Computed values

| Crystal | Symmetry | Case | Theory | Remark | Average outward relaxation of the first-neighbor shell around the defect [angstrom] | Maximum atomic displacement in the host lattice [angstrom] |
|---|---|---|---|---|---|---|
| RuMo₂NbN₄ | P3m1 | Vac_Nb⁰, 32 atoms per supercell | r2SCAN meta-GGA | - | 0.058 | 0.162 |
| V₂TiHfO₈ | Imm2 | Va_V⁰ (site 1 of 2), 36 atoms per supercell | r2SCAN meta-GGA | - | 0.250 | 0.464 |
| Na₂HOBr | P2₁/m | Vac_Br⁰, 30 atoms per supercell | r2SCAN meta-GGA | - | -0.031 | 0.051 |
| InSb₃S₂Te₄ | P1 | S_Te⁰ (next to 1 S, 3 Sb and 2 Te), 30 atoms per supercell | rVV10 | - | -0.099 | 0.379 |
| caesium zirconate (Cs₂ZrO₃) | Cmcm | Vac_O⁰ (3-fold site), 36 atoms per supercell | r2SCAN meta-GGA | - | 0.186 | 0.186 |
| Al₂Ga₂P₃As | P3m1 | P_Al⁰ (next to 4 P), 32 atoms per supercell | r2SCAN meta-GGA | doubtful: the k-mesh, or the interpolation on it, may be too coarse | -0.023 | 0.113 |
| Ni₅AuTe₈ | I4̄m2 | Vac_Ni⁰ (6-fold site), 28 atoms per supercell | r2SCAN meta-GGA | - | -0.011 | 0.122 |
| Ni₇Fe | I4/mmm | Vac_Ni⁰ (next to 12 Ni), 32 atoms per supercell | DFT (PBEsol) | - | -0.021 | 0.028 |
| CoMn₂Ba₃O₉ | R3m | Vac_Ba⁰ (site 1 of 3), 30 atoms per supercell | r2SCAN meta-GGA | - | 0.023 | 0.144 |
| La2CdZnAs2O2 | P-4m2 | neutral La vacancy, 32-atom cell | r2SCAN meta-GGA | - | 0.256 | 0.258 |
| Zr₆HfN₇ | C2/m | Vac_N⁰ (site 2 of 4), 28 atoms per supercell | r2SCAN meta-GGA | - | 0.041 | 0.064 |
| Ge₃Si₂ | I4̄m2 | Vac_Ge⁰ (site 4 of 4), 30 atoms per supercell | r2SCAN meta-GGA | - | -0.225 | 0.267 |
| GaCoSc₂ | Fm3̄m | Vac_Co⁰, 32 atoms per supercell | r2SCAN meta-GGA | not the ground state | 0.000 | 0.016 |
| Au4ZnGe | Fddd | neutral Au-on-Zn antisite, 36-atom cell | DFT (PBEsol) | - | 0.097 | 0.312 |
| Zr3Nb3C2N4 | P4mm | neutral Zr vacancy (site 3 of 3), 48-atom cell | r2SCAN meta-GGA | - | 0.067 | 0.129 |
| ZnCd₅STe₅ | P3m1 | S_Te⁰ (site 2 of 5), 36 atoms per supercell | r2SCAN meta-GGA | - | -0.233 | 0.247 |
| CuF3 | Im-3 | neutral F vacancy, 32-atom cell | r2SCAN meta-GGA | - | 0.031 | 0.145 |
| TaMo₂VS₈ | P3m1 | Va_S⁰ (site 6 of 8), 36 atoms per supercell | r2SCAN+D3(BJ) | - | 0.044 | 0.047 |
| Ga₃Ir₄Mn | I4/mmm | Ga_Mn⁰, 32 atoms per supercell | r2SCAN meta-GGA | - | -0.033 | 0.050 |
| Ta₂ZrC₃ | Immm | Vac_Zr⁰, 30 atoms per supercell | r2SCAN meta-GGA | - | 0.031 | 0.130 |
| CoPt9Cu2 | P4/mmm | neutral Pt vacancy (site 3 of 4), 48-atom cell | r2SCAN meta-GGA | - | -0.051 | 0.057 |
| Hf2SnS5Te | P3m1 | neutral Hf vacancy (3-fold site), 36-atom cell | r2SCAN+D3(BJ) | - | -0.053 | 0.383 |
| Sn₆Cu₃Au₂Co | P3m1 | Vac_Cu⁰ (next to 1 Au, 1 Cu and 6 Sn), 36 atoms per supercell | r2SCAN meta-GGA | - | -0.081 | 0.126 |
| WMo5Al2 | P-4m2 | neutral Mo vacancy (site 1 of 2), 32-atom cell | r2SCAN meta-GGA | - | -0.009 | 0.076 |